Calculated properties

crystal  space group  system  method  remark  elastic Debye temperature θ_D [K]
PdSi  C2/m  in the unit cell of NiSi  PBEsol  -  421.7
SnGeSi8  Imm2  -  PET-MAD-S 1.6 (machine-learned potential)  -  460.8
Ba2SrCl6  P-62m  -  vdW-DF3-opt2  -  244.2
Y4SnWS2  P2/m  -  r²SCAN  -  270.9
Ga2B2As3Sb  P3m1  -  PBEsol  -  321.3
AgGa2S3Cl  Cm  -  r²SCAN  -  238.9
La2Ti2HfZrPt4  C222  -  PBEsol  -  227.2
Mg2Al  Pnma  -  EAM (force field)  doubtful: it relaxed to a cell whose proportions differ from the given one's by over 8%  396.9